First-principles data

Crystal  Case  Functional  Remark  Thermodynamic energy threshold E_thr at 0 K [eV]
dipolar dissociation (DD) channel e⁻ + HfFCl → Cl⁻ + [HfF]⁺ + e⁻ (gas phase)  -  PBE0-D3(BJ)//ωB97X-D3(BJ)  not checked against measurements  8.64
dipolar dissociation (DD) channel e⁻ + GaClI → I⁻ + [GaCl]⁺ + e⁻ (gas phase)  -  PBE0-D3(BJ)//ωB97X-D3(BJ)  not checked against measurements  7.88
the gas-phase ion-pair formation e⁻ + TaCl5(CO) → TaCl4(CO)⁺ + Cl⁻ + e⁻  -  ωB97M-V//ωB97X-D3(BJ)  not checked against measurements  7.18
CrF4⁻ + O dissociation channel of electron attachment to an isolated CrOF4 molecule  -  r2SCAN-D4//ωB97X-D3(BJ)  not checked against measurements  -0.08
gas-phase dissociative electron attachment e⁻ + Si(OMe)3(OtBu) → Si(OMe)3⁻ + OtBu  -  ωB97M-V//ωB97X-D3(BJ)  not checked against measurements  3.96
the gas-phase dissociative electron attachment e⁻ + AsN → As⁻ + N  parent molecule: arsenic mononitride  ωB97M-V//ωB97X-D3(BJ)  not checked against measurements  3.86
electron ionization of gaseous SbCl3(PH3) with neutral loss of SbCl3 to leave PH3⁺ and 2 free electrons  -  ωB97M-V//ωB97X-D3(BJ)  not checked against measurements  9.99
electron ionization of gaseous WF5(OH) with neutral loss of WF5 to leave OH⁺ and 2 free electrons  -  B2GP-PLYP-D3(BJ)//ωB97X-D3(BJ)  not checked against measurements  17.12
dissociative ionization of gaseous RuCl2(CO) into RuCl(CO) + Cl⁺ + 2 e⁻ by electron impact  -  B2GP-PLYP-D3(BJ)//ωB97X-D3(BJ)  not checked against measurements; a ground state's spin is unsure  16.23
gas-phase dissociative electron attachment e⁻ + InH(OMe) → In(OMe)⁻ + H  -  ωB97M-V//ωB97X-D3(BJ)  not checked against measurements  0.78
gas-phase ion-pair formation e⁻ + B(allyl)Me2 → BMe2⁺ + allyl⁻ + e⁻  -  r2SCAN-D4//ωB97X-D3(BJ)  not checked against measurements  9.09
the gas-phase dissociative electron attachment e⁻ + ZnMe(GeH3) → Zn(GeH3)⁻ + CH3  -  B2GP-PLYP-D3(BJ)//ωB97X-D3(BJ)  not checked against measurements  1.50